DFT results

Task: estimate the PET-OMat-S (machine-learned potential) result for anti-CdCl2-type diyttrium carbide (+1.5% shear strain between [11-20] and [1-100]) (remark: without LO-TO splitting).
Answer: top optical phonon 377 cm-1